Computed values

According to r²SCAN+U+rVV10, CoSeO3·H2O in P21/c (remark: without LO-TO splitting) has a top optical phonon of 3592 cm-1.